Compound & Symmetry & Theory & Result \\
\hline
Rb2 S2 Te1 Zr1 & Cmcm, orthorhombic & r2SCAN with spin–orbit coupling & valence-band spin splitting Δ$_{v}$ 0.00 meV; linear-in-k valence-band spin-splitting parameter 0.00 eV Å; spin splitting Δ$_{CB}$ 0.00 meV; k-linear conduction-band spin-splitting coefficient 0.00 eV Å \\
Ce8 Co1 Ga3 & P6$_{3}$mc, hexagonal & r2SCAN & NN Ce–Co separation 2.11 angstrom; NN Ce–Ga separation 3.02 angstrom; smallest cerium–cerium separation d$_{min}$ 3.03 angstrom \\
Au1 Ba1 Sr1 Zn1 & F-43m, cubic & r2SCAN & unscreened Drude plasma frequency ħω_p 4.61 eV; position of the lowest plasmon resonance 3.05 eV; optical transparency window width ΔE above the plasmon 0.00 eV; −ε$_{1}$/ε$_{2}$ at 633 nm 0.61; absorptance averaged over the solar spectrum in the opaque limit 37 %; visible light transmission (VLT) through a 10 nm film 49 % \\
CsTiSe2S & P-1 & r2SCAN+rVV10 shifted to the HSE06 gap & index of refraction at 589 nm for light polarized almost perpendicular to the ac-plane 2.46; refractive index at 589 nm at 5° to the c axis 2.97; refractive index at 589 nm for light polarized at 25° to a 4.79 \\
Ga1 N1 Sn1 Sr2 & P2$_{1}$/m, monoclinic & HSE06 & computed E$_{g}$^dir 0.92 eV; computed SOC-corrected band gap 0.12 eV; computed direct band gap with SOC 0.93 eV \\
Cr1 Ir1 V14 & Cmmm, orthorhombic & r2SCAN & electric field gradient V$_{zz}$ at Cr 3.72 ×10²¹ V/m²; (V$_{xx}$ − V$_{yy}$)/V$_{zz}$ at the Cr site 0.01; abs(C$_{Q}$) for Cr 13.5 MHz; highest zero-field quadrupole resonance frequency of the Cr nuclei 6.74 MHz \\
Tl2WBr4Cl2 & C2/m & r2SCAN+U+rVV10 & distance to the convex hull 0.0 meV/atom; ρ 6.26 g/cm3 \\
At4 Cu1 Li3 & I-42m, tetragonal & r2SCAN shifted to the HSE06 gap with spin–orbit coupling & computed absorption threshold measured from the band-gap energy 0.02 eV; lowest photon energy with direct absorption coefficient α$_{dir}$ ≥ 10 μm⁻¹ 3.97 eV; direct optical absorption coefficient α at λ = 589 nm 0.00 per μm; ideal solar cell efficiency η (thickness L = 0.5 μm, direct absorption) 8.1 % \\